According to PET-MAD-S 1.6 (machine-learned potential), a nanosheet of Nb5Se2 (space group I4/mmm) (1L) (remark: doubtful: it includes the strain energy of another functional's geometry) has a formation energy from the elements of -0.52 eV per atom.
At the MS2 level, Ba4TeSe3 (space group Im-3m) (remark: doubtful: it includes the strain energy of another functional's geometry) shows an alloy formation enthalpy from the Pm-3m parent compounds BaTe and BaSe of 26.90 meV/atom.
At the r2SCAN+SOC level, a neutral Se vacancy (site 2 of 3) in a sheet of In4S2Se3Te (20-atom cell) (remark: doubtful) shows an electron affinity (EA) of 5.36 eV.
According to r²SCAN, WRhNi2 (space group P4/mmm) has an atomic volume of 12.5 Å³ per atom.
At the PBEsol+SOC level, PtFe2Mn (space group I4/mmm) (remark: not the ground state) shows a DOS within ~0.2 eV of EF of 0.926 states/eV per atom, a maximum local spin moment of 3.088 μ_B and a largest magnitude of the atomic orbital moment μL of 0.073 μ_B.
According to LDA, substitutional Rh on the Sc site in AlScO3 perovskite (1/8 substitution) (remark: doubtful: it includes the strain energy of another functional's geometry) has a substitution energy E_sub of 8.65 eV.
At the PBEsol0 level, a neutral missing O atom (4-fold site) in VKS2O8 (space group R-3) (supercell of 36 atoms) shows a calculated energy gap between occupied and unoccupied states of 3.918 eV, a total spin magnetic moment of the cell of 6 μ_B and a maximum local spin moment of 1.642 μ_B.
At the PET-MAD-S 1.6+D3(BJ) (machine-learned potential) level, Pt5S4Se6 (space group P3m1) shows a bulk modulus B0 of 48 GPa.